gas-phase dissociative electron attachment e⁻ + SnMeCl3 → SnMeCl2⁻ + Cl by PBE0-D3(BJ)//ωB97X-D3(BJ) (remark: not checked against measurements) -> thermochemical threshold energy at 0 K 0.71 eV
EI fragmentation of gaseous In(SiH3) to In⁺ (In(SiH3) + e⁻ → In⁺ + SiH3 + 2e⁻) by ωB97M-V//ωB97X-D3(BJ) (remark: not checked against measurements) -> thermochemical threshold energy at 0 K 7.83 eV
the gas-phase dissociative ionization e⁻ + CoMe → Co⁺ + CH3 + 2 e⁻ by ωB97M-V//ωB97X-D3(BJ) (remark: not checked against measurements; the double hybrid and the other functionals disagree) -> thermochemical threshold energy at 0 K 9.86 eV
dissociative attachment process e + SiHBr2 → H⁻ + SiBr2 in the gas phase by r²SCAN-D4//ωB97X-D3(BJ) (remark: not checked against measurements) -> thermochemical threshold energy at 0 K 1.53 eV